Computed values

Within r²SCAN, Li6YLuP4 (C2/m) (remark: doubtful) is found to have an effective mass of electrons of 0.33 mₑ.
Within LDA, Be2AuGaSe4 (I-42m) is found to have an effective mass of electrons of 0.11 mₑ.
TlInBi2S4 (R-3m) (1 + 1 superlattice) was studied in mBEEF, where its effective mass of electrons equals 0.19 mₑ.
Within PBEsol, Sr4O2SBr2 (C2/m) is found to have an effective mass of electrons of 0.35 mₑ.
Within r²SCAN, LiHfRhPb (F-43m) (remark: doubtful) is found to have an effective mass of electrons of 2.05 mₑ.
BaSe2Te (Cc) was studied in HSE06 (remark: doubtful: it relaxed to a cell whose proportions differ from the given one's by over 8%), where its effective mass of electrons equals 0.54 mₑ.
Na2GaAlO4 (I-4) was studied in PBEsol, where its effective mass of electrons equals 0.38 mₑ.
PbCd3Se2Te2 (Amm2) was studied in r²SCAN, where its effective mass of electrons equals 0.37 mₑ.